Calculated properties

r2SCAN+SOC gives the neutral v_Au defect (next to 1 Au, 4 Ca, 3 In and 3 Pd) in Ca₂PdAu₃In₂ in P3m1 (32-atom supercell, elemental reference states) (remark: doubtful: it includes the strain energy of another functional's geometry) a formation enthalpy of 1.25 eV.
BEEF-vdW predicts that MgLa₂Cu₂ in P4/mbm has a near-Fermi-level density of states (DOS, window half-width ≈ 0.4 eV) of 0.950 states/eV per atom.
r2SCAN+D3(BJ)-ATM predicts that a neutral Xe interstitial in BaOs4Sb12 in Im-3 (34-atom cell, from the pure elements) (remark: doubtful: it includes the strain energy of another functional's geometry) has a formation enthalpy of 7.60 eV.
HISS gives In₃BiTe₄ in Pmmn a near-Fermi-level density of states (DOS, window half-width ≈ 0.4 eV) of 0.397 states/eV per atom.
r2SCAN+D3(BJ)-ATM gives the (100) surface of BaRhGe3 in I4mm (9.0 Å film) a near-Fermi-level density of states (DOS, window half-width ≈ 0.2 eV) of 0.604 states/eV per atom.
DFT (r2SCAN) gives Sc₃P₂ in Pnma a near-Fermi-level density of states (DOS, window half-width ≈ 0.4 eV) of 0.675 states/eV per atom.
hybrid DFT (HSE06) gives TaNbMoP₃(010) in Amm2 (8.1 Å thick) (remark: doubtful: the cells may differ in a second way, such as a distortion that only some of them made, so their differences needn't come from the stated change) a near-Fermi-level density of states (DOS, window half-width ≈ 0.2 eV) of 0.421 states/eV per atom.
DFT (PBEsol) predicts that HgGeSe(010) in P2₁/m (5.9 Å thick) has a surface energy of 0.36 J m⁻².